DFT results

Q: What does r2SCAN+rVV10 give for P4/nmm ZrS(001) on Cmcm YBO3(100)?
A: The shortest distance across is 2.26 Å and the interface dipole is 0.540 eV.

Q: What does r2SCAN give for zinc blende CdS [F-43m, No. 216]?
A: The density is 4.72 g/cm³, the energy above competing phases is -414 meV/atom and the cohesive energy is 2.82 eV/atom.
When CdS (F-43m) is measured, the density is 4.82 g/cm³ (cubic). When CdS (P63mc) is measured, the cohesive energy is 132 kcal/mol.